Calculated properties

According to DFT (PBEsol), Nb4Ru2Co3Pt3 (R-3m) (2 + 2 superlattice) has a near-Fermi-level density of states (DOS, window half-width ≈ 0.4 eV) of 1.283 states/eV per atom, a spin polarisation of the electronic states near the Fermi level of -1.82 % and a largest local magnetic moment (spin contribution) of 0.293 Bohr magnetons.

At the evGW0@r2SCAN level, strontium peroxide (C2/c, no. 15) shows a theoretical energy gap of 6.50 eV.

At the r2SCAN meta-GGA level, Ti$_{2}$AlO (P6$_{3}$/mmc, no. 194) shows a near-Fermi-level density of states (DOS, window half-width ≈ 0.4 eV) of 0.569 states/eV per atom.

According to r2SCAN+rVV10, an isolated sheet of SnAt$_{2}$ (two monolayers stacked with a 180° twist, astatine above astatine) has an interlayer binding energy E$_{b}$ of the two sheets of 0.130 J/m^2.

According to r2SCAN meta-GGA, WB2 (R-3m) has a near-Fermi-level density of states (DOS, window half-width ≈ 0.4 eV) of 0.266 states/eV per atom.

At the HSE06 hybrid DFT level, Ba$_{2}$CPNI$_{2}$ (Cm, no. 8) shows a strong-absorption edge at α = 10 × 10⁴ cm⁻¹ of 3.699 eV, a R(589 nm) of 12.69 %, an index of refraction n for 589 nm light of 2.107, an extinction coefficient at 589 nm of 0.000, an index of refraction n for 193 nm light of 2.291 and an extinction coefficient at 193 nm of 0.998.

At the SCAN+rVV10 level, Ba$_{2}$ZrNbO$_{6}$ (Pmma, no. 51) (2/2 superlattice) shows a formation energy of -3.48 eV per atom.

According to DFT-LDA, wurtzite InP (P63mc) has an elastic modulus C$_{44}$ of 27.99 GPa, a ν (Hill average) of 0.297, a theoretical Vickers hardness (H$_{v}$, empirical model) of 5.125 GPa, a polycrystalline longitudinal sound velocity of 4.883 km/s, a polycrystalline transverse sound velocity of 2.625 km/s and a Debye temperature from elastic constants of 300.1 K. In experiments on InP (F-43m), the Poisson's ratio is 0.36, the microindentation hardness is 4.3 GPa (300 K), the transverse speed of sound is 3.08 km/s and the Debye temperature is 321 K. In experiments on InP (zincblende, F-43m), the longitudinal speed of sound is 5.13 km/s (300 K).

At the DFT (PBEsol) level, BaCaAg$_{4}$ (Pmma, no. 51) (2/2 superlattice) shows a near-Fermi-level density of states (DOS, window half-width ≈ 0.4 eV) of 0.432 states/eV per atom.

According to HSE06 hybrid DFT, gamma-titanium aluminide (P4/mmm, no. 123) has a theoretical energy gap of 0.00 eV. As measured, TiAl (phase not stated) has a band gap of 0 eV (metallic, no gap).

At the rSCAN level, potassium peroxide (Cmce, no. 64) (remark: doubtful: it includes the strain energy of another functional's geometry) shows a formation energy of -1.19 eV per atom. In the lab, it shows a formation enthalpy of -494.1 kJ/mol for K2O2 (298.15 K).

According to PET-OMAD-S (machine-learned potential), CuAuAgIn (P2$_{1}$/m, no. 11) (2/2 superlattice) has a bulk elastic modulus of 111 GPa.

At the HSE12s level, AgScS$_{2}$ (I$\bar{4}$2d, no. 122) shows a theoretical energy gap of 2.96 eV.

At the r2SCAN meta-GGA level, AgCuAlGaSe2Te2 (C2) (1 + 1 superlattice) shows an orientationally averaged effective hole mass (harmonic average) of 0.271 m_0.

At the DFT (PBEsol) level, CoPdMnNi (R$\bar{3}$m, no. 166) (4/4 superlattice) shows a mass per unit volume of 9.991 g/cm³, a mean NN distance of 2.457 Å, an a of 2.550 Å, a lattice parameter c of 98.80 Å, a mean interatomic distance between nickel and its 12 nearest neighbouring atoms of 2.541 Å and a mean interatomic distance between manganese and its 12 nearest neighbouring atoms of 2.540 Å.

At the DFT (PBEsol) level, Ag$_{3}$In (I4/mmm, no. 139) shows a formation energy of -0.07 eV per atom.

At the MACE-MPA-0 (machine-learned potential) level, IrPtCu (C2/m, no. 12) shows a bulk elastic modulus of 235 GPa.

At the r2SCAN+SOC level, AgAuIn$_{2}$ (Pmc2$_{1}$, no. 26) (1/1 superlattice) shows a near-Fermi-level density of states (DOS, window half-width ≈ 0.4 eV) of 0.315 states/eV per atom.

According to MS-B86bl, TaNbWAl (P4/mmm) (2 + 2 superlattice) has a near-Fermi-level density of states (DOS, window half-width ≈ 0.4 eV) of 0.646 states/eV per atom.

At the DFT (PBEsol) level, Ca$_{2}$Sn$_{4}$Se$_{3}$S$_{3}$ (P2/c, no. 13) (2/2 superlattice) shows a theoretical energy gap of 0.25 eV.

At the r2SCAN meta-GGA level, MgCdSc$_{4}$O$_{2}$ (R$\bar{3}$m, no. 166) (2/2 superlattice) shows a mass per unit volume of 4.275 g/cm³, a mean NN distance of 2.453 Å, an a of 3.233 Å, a lattice parameter c of 89.72 Å, a mean interatomic distance between magnesium and its 12 nearest neighbouring atoms of 3.219 Å and a mean interatomic distance between cadmium and its 12 nearest neighbouring atoms of 3.157 Å.

At the HSE12s level, In$_{4}$SeS (Amm2, no. 38) shows a near-Fermi-level density of states (DOS, window half-width ≈ 0.4 eV) of 0.209 states/eV per atom.

At the EV93 level, Mg4ZnHgAs4 (P3m1) (1 + 1 superlattice) shows a strong-absorption edge at α = 10 × 10⁴ cm⁻¹ of 1.560 eV, a R(589 nm) of 42.90 %, an index of refraction n for 589 nm light of 4.341, an extinction coefficient at 589 nm of 1.373, an index of refraction n for 193 nm light of 0.942 and an extinction coefficient at 193 nm of 2.400.

At the TASK level, Y$_{2}$Ir$_{2}$Zn (Immm, no. 71) shows a near-Fermi-level density of states (DOS, window half-width ≈ 0.4 eV) of 0.436 states/eV per atom.